Calculated properties

cadmium cyanamide [R-3m]
functional: HSE06
theoretical smallest direct gap: 3.70 eV
theoretical band-gap energy (incl. SOC): 3.62 eV

CoZrSbO6 [P42nm]
functional: HSE06
theoretical smallest direct gap: 2.82 eV
theoretical band-gap energy (incl. SOC): 2.69 eV

Na2CaTiO4 [I-42m]
functional: HSE06
theoretical smallest direct gap: 5.42 eV
theoretical band-gap energy (incl. SOC): 5.34 eV

Ba3Ga2N4 [C2/c]
functional: r2SCAN
theoretical smallest direct gap: 1.87 eV

CeAgBiS4 [Imma]
functional: r²SCAN+rVV10
theoretical smallest direct gap: 0.86 eV
theoretical band-gap energy (incl. SOC): 0.69 eV

C4SBr4 [Pc]
functional: HSE06
theoretical smallest direct gap: 3.87 eV
theoretical band-gap energy (incl. SOC): 3.86 eV

SrZnF4 [P2_1/c]
functional: HSE06
theoretical smallest direct gap: 7.27 eV
theoretical band-gap energy (incl. SOC): 7.14 eV

LiNbAs2O7 [P1]
functional: HSE06
theoretical smallest direct gap: 4.33 eV
theoretical band-gap energy (incl. SOC): 4.29 eV

CaFeO2 [P-421m]
functional: r²SCAN+U
theoretical smallest direct gap: 2.38 eV

C26H22N4O2 [P-1]
functional: HSE06
theoretical smallest direct gap: 2.84 eV
theoretical band-gap energy (incl. SOC): 2.84 eV

Ba3Al(BO3)3 [R-3]
functional: HSE06
theoretical smallest direct gap: 6.48 eV
theoretical band-gap energy (incl. SOC): 6.32 eV

KAcSiS4 [P21/m]
functional: HSE06
theoretical smallest direct gap: 3.86 eV
theoretical band-gap energy (incl. SOC): 3.84 eV
theoretical lowest direct bandgap including spin-orbit interaction: 3.86 eV